Co2O(AsO4) (space group C2/c) by HSE06 → theoretical direct gap Eg^dir 2.37 eV
K2MnTe2 (space group Ibam, orthorhombic) by HSE06 → theoretical direct gap Eg^dir 3.42 eV
Cr2O7Y2 (space group I41/a, tetragonal) by r²SCAN+U → theoretical direct gap Eg^dir 0.62 eV
CoNSr (space group Cmcm, orthorhombic) by HSE06 → theoretical direct gap Eg^dir 0.94 eV
La3MoS6 (space group P2/m) by r²SCAN+rVV10 → theoretical direct gap Eg^dir 0.38 eV
SiS2 (space group Pna21), no spin by r²SCAN+rVV10 → theoretical direct gap Eg^dir 3.57 eV
Zr3N4 (space group C2/m), no spin by r2SCAN → theoretical direct gap Eg^dir 1.17 eV [experiment: Zr3N4 (cubic Th3P4 type, I-43d): band gap 1.6 eV (direct; spectroscopy combined with theory, soft X-ray spectroscopy)]
La2Co2S5 (space group Pnma) by HSE06+D3 → theoretical direct gap Eg^dir 2.00 eV, ρ 5.00 g/cm3